Computed values

Calculations on the (100) surface of NaLiSeO4 (space group I-4) (5.3 Å film) with r²SCAN yield an ionization energy of 6.86 eV.

Calculations on the (100) facet of monoclinic Mn2Sn3O8 (space group #12) (t_film = 10.0 Å) with WC yield an ionization energy of 4.39 eV.

With PBEsol, we obtain for the (010) surface of Ga2Al3As4Sb (space group Imm2) (4.1 Å film) an ionization energy of 4.97 eV.

Calculations on the (311) surface of diamond cubic Si (space group Fd-3m) (16.4 Å film, hydrogen-capped) with LDA yield an ionization energy of 4.88 eV.

Calculations on the (010) facet of monoclinic CdHg2S3 (space group #9) (t_film = 6.2 Å) with HSE06 yield an ionization energy of 6.12 eV.

Calculations on a neutral Te-on-Se antisite defect in a sheet of Pt3TeS4Se (36-atom simulation cell) with TASK (remark: doubtful) yield an ionization energy of 5.40 eV.

With HSEsol+SOC, we obtain for a (10-11) film of ZrGe2O6 (about 12 Å thick (on the ordered crystal's own axes)) an ionization energy of 8.32 eV.

Calculations on the (10-10) facet of trigonal Cd6S2Se3Te (space group #157) (t_film = 12.9 Å) with PBEsol yield an ionization energy of 5.73 eV.

Calculations on the (100) facet of tetragonal ordered Zr0.5Ti0.5O2 (space group #113) (t_film = 4.7 Å) with LDA yield an ionization energy of 8.02 eV.

Calculations on a neutral vacant Te site (site 2 of 2) in a sheet of silicon ditelluride (SiTe2) (24-atom simulation cell) with HSE12 yield an ionization energy of 5.82 eV.

With PBEsol, we obtain for the (101) facet of ThCr2Si2-type BaRu2As2 (space group #139) (t_film = 3.9 Å) an ionization energy of 4.32 eV.

With HSE06, we obtain for the (010) facet of monoclinic Tl3SeF (space group #11) (t_film = 8.4 Å) an ionization energy of 4.66 eV.

With HSE06, we obtain for the (11-20) surface of MgHg3SeTe3 (space group R3m) (6.8 Å film) an ionization energy of 5.60 eV.

With r²SCAN, we obtain for the (10-10) facet of rhombohedral AcOH (space group #166) (t_film = 7.2 Å) an ionization energy of 4.51 eV.

With BEEF-vdW, we obtain for a sheet of CaMnCl4 (space group P2/m) (1 layer) an ionization energy of 6.94 eV.

With SCAN+rVV10, we obtain for the (110) surface of BaPo (space group Fm-3m) (10.0 Å film) an ionization energy of 4.14 eV.